Calculated properties

[r2SCAN meta-GGA] LiNbO3-type zinc metagermanate, Fe_Ge, 1 in 8: total spin magnetic moment of the cell = 4 Bohr magnetons, highest spin magnetic moment among all atomic sites = 3.461 Bohr magnetons
[HSE06 hybrid DFT] TaWN2 in Cmc21, (110) facet, 4.1 Å film: workfunction = 3.3 eV
[DFT (PBEsol)] HfRhAs, (10-10) surface slab, about 11 Å thick (on the ordered crystal's own axes): cell length a = 3.804 Å, b-axis length = 6.604 Å, mean nearest-neighbor separation = 2.559 Å, thickness between the outermost atoms = 9.944 Å
[r2SCAN meta-GGA] Fe3Co8Pd2 in C2/m: magnetic moment per atom = 1.8 Bohr magnetons per atom
[DFT-LDA] B2 YIn in Pm-3m, C_i^×, 32-atom cell: electronic density of states near the Fermi level (within about 0.4 eV) = 0.583 states/eV per atom
[r2SCAN+rVV10] half-Heusler HfRuSb, V_Hf^×, 24-atom cell: electronic density of states near the Fermi level (within about 0.4 eV) = 0.785 states/eV per atom
[MACE-MPA-0+D3(BJ) (machine-learned potential)] Ca2CdI6 in P-31m, isolated sheet, 1 layer: cleaving energy = 0.2 J/m2
[HISS] V6AlFeN2 in Amm2: electronic density of states near the Fermi level (within about 0.4 eV) = 0.448 states/eV per atom, mixing energy relative to V3FeN and V3AlN in the Cmcm structure = 11.37 meV atom⁻¹
[mTASK] NbS2H in R3m, isolated sheet, 2 layers: electron affinity χ = 3.9 eV
[r2SCAN meta-GGA] PtAg3, (11-20) surface slab, about 8 Å thick ({110} on the underlying cubic axes) (remark: doubtful): electronic density of states near the Fermi level (within about 0.2 eV) = 0.415 states/eV per atom
[SCAN+rVV10] digallium pentatelluride (Ga2Te5) in I4/m, Ta_Ga, 1 in 8 (remark: doubtful: it includes the strain energy of another functional's geometry): substitutional energy = 2.1 eV
[SG4] U2Co2In in P4/mbm, Zn_In, 16.7% Zn: electronic density of states near the Fermi level (within about 0.4 eV) = 1.887 states/eV per atom
[DFT (PBEsol)] PbSnSTe in Cm, (010) facet, 10.7 Å film: surface energy = 0.4 J/m2
[r2SCAN meta-GGA] In6Ga12As3Bi2Sb13 in Cm, close pair (remark: doubtful: the reference from which the result counts may be unsound): pair interaction energy (negative = attractive) = -0.070 eV
[MACE-MPA-0 (machine-learned potential)] BaIr2Ga9 in P6/mmm, V_Ir^×, 24-atom cell, from the pure elements: defect formation energy = 1.5 eV
[TM] Ca3Pt4Ga2 in C2/m, (010) facet, 8.5 Å film (remark: doubtful: it includes the strain energy of another functional's geometry): surface energy = 1.3 J/m2
[DFT-LDA] niobium diphosphide (NbP2) in C2/m, (010) facet, 9.7 Å film (remark: doubtful: it includes the strain energy of another functional's geometry): surface energy = 2.1 J/m2
[HSE06 hybrid DFT] La3Rh2AgIn3 in P-62m, (10-10) surface, 13.1 Å film: computed energy gap = 0.0 eV
[r2SCAN meta-GGA] A15 V3Pt, Pb_V, 1 in 24: electronic density of states near the Fermi level (within about 0.4 eV) = 1.054 states/eV per atom
[DFT (PBEsol)] YHf2Rh3 in P4/mmm: atomic volume = 18 A^3/atom
[SevenNet-0+D3(BJ) (machine-learned potential)] Ba3ZnN2O in P4/mmm: atomic volume = 22 A^3/atom
[DFT (PBEsol)] Ta2MoOs in Fm-3m: electronic density of states near the Fermi level (within about 0.4 eV) = 0.319 states/eV per atom
[r2SCAN meta-GGA] Mo3N2 in R-3m: heat of formation = -0.4 eV atom⁻¹
[r2SCAN meta-GGA] NiCu2 in P-3m1, (10-10) facet, 10.8 Å film: mean nearest-neighbor separation = 2.443 Å, vertical distance between the film's topmost and bottommost nuclei = 9.902 Å, minimum distance between any two atoms = 2.411 Å